First-principles data

[r2SCAN+rVV10] P21/c monoclinic phase of Hf0.5Zr0.5O2 with Ca dopants at 3.12% of cation sites and charge-neutralizing O vacancies at 1.56% of sites, in-plane lattice fixed to the polar phase's (111) plane at +1% biaxial strain, most stable orientation of this phase, one Zr16Hf15CaO63 special quasirandom structure: effective coordination number of calcium = 5.8, mean bond length at Ca sites = 2.272 angstrom, effective coordination number of hafnium = 6.6, mean bond length at Hf sites = 2.118 angstrom, effective coordination number of zirconium = 6.6, mean bond length at Zr sites = 2.131 angstrom